DFT results

Q: What does r2SCAN+rVV10 give for Hg2PaCl5 (I4/mmm)?
A: The magnetisation is 0.028 T and the spin polarisation at Fermi level is 94 %.